Computed values

PBEsol on HSE06 geometries gives the N_O–N_O pair in monoclinic ZrO₂ (charge +3, spin 1/2, on the O site with 3 Zr at a mean 2.09 Å and the O site with 3 Zr at a mean 2.09 Å, about C1 symmetry, nucleus: O with 4 Zr at 2.15 to 2.26 Å, 2.63 Å from the atom with the most spin) a ¹⁷O A_iso of -2.46 MHz, an A_dip(¹⁷O) (A∥ = A_iso + 2A_dip) of -1.31 MHz, a CQ(¹⁷O) of -0.87 MHz and a net spin within the atom's Voronoi cell of 0.011 electrons.